Calculations on LuYAu2Bi4 (P4mm, no. 99) with PBE yield a theoretical bandgap energy of 0.00 eV.
Calculations on a sheet of PbSe with HSE06@PBE yield a theoretical bandgap energy of 1.59 eV.
Calculations on Lu2Ni12P7 (P-6, no. 174) (+3% biaxial strain parallel to (0001)) with optB88-vdW yield a theoretical bandgap energy of 0.00 eV.
Experimentally, unstrained ZrN (NaCl type, Fm-3m) has a band gap of 0 eV (a metal, no gap). With r2SCAN, we obtain for ZrN (zirconium(III) nitride) (P63/mmc, no. 194) (-1.5% (11-20) biaxial strain, out-of-plane dimension fixed) a theoretical bandgap energy of 0.00 eV.
Calculations on ordered MgS0.25Se0.75 (Cc, no. 9) with PBEsol yield a theoretical bandgap energy of 2.63 eV.
With PW91, we obtain for Zn4TeSe2S (P-42m, no. 111) a theoretical bandgap energy of 1.01 eV.
Calculations on ordered Ga0.125Al0.875 (R-3m, no. 166) with r2SCAN yield a theoretical bandgap energy of 0.00 eV.
With LDA, we obtain for Au4NCl (I-4m2, no. 119) a theoretical bandgap energy of 0.00 eV.
As measured, LiF (Fm-3m) has a band gap of 14.2 eV. Calculations on griceite (lithium fluoride) with PBE yield a theoretical bandgap energy of 8.65 eV.
In the lab, unstrained SrTiO3 (cubic perovskite, Pm-3m) shows a band gap of 3.2 eV. Calculations on cubic strontium titanium trioxide (Pm-3m, no. 221) (+1% biaxial strain parallel to (001)) with LDA (VWN) yield a theoretical bandgap energy of 1.73 eV.
Calculations on W6RhPt (P4/mmm) (+2% biaxial strain in the (001) plane) with PBE yield a theoretical bandgap energy of 0.00 eV.
With PBEsol, we obtain for GeHfO4 (P21, no. 4) a theoretical bandgap energy of 4.69 eV.